First-principles data

Within optB86b-vdW, RhSbSe (space group P213) (remark: doubtful: it includes the strain energy of another functional's geometry) is found to have an enthalpy of formation of -0.55 eV/atom. Within r²SCAN+rVV10, Bi2 Sc3 (space group R-3m) is found to have an enthalpy of formation of -0.57 eV/atom.